Simulation summary

Within transition-state theory on r2SCAN+rVV10 (no better than guessing on published processes), the initial uptake of dicarbonyl(cyclopentadienyl)(ethyl)ruthenium after the inhibitor acetylacetone (enol) (100 Pa; a full layer wherever it stays) on Ru(0001) (clean) vs. a-SiO2 (4.1 OH nm⁻²) (precursor supplied at 10 Pa) (remark: this method missed its lab check on sticking probabilities; first steps on ideal surfaces, not a film's selectivity; one patch of a glass that a learned potential made; the slab has a lower form; this approach missed its lab check on selectivity; uptake on Ru(0001) may be too high; uptake on SiO2 is rough) is found to have an orders of magnitude by which uptake on Ru(0001) is faster than on SiO2 at 150 °C of -7.0, an orders of magnitude by which uptake on Ru(0001) is faster than on SiO2 at 250 °C of -6.0 and an orders of magnitude by which uptake on Ru(0001) is faster than on SiO2 at 350 °C of -5.3.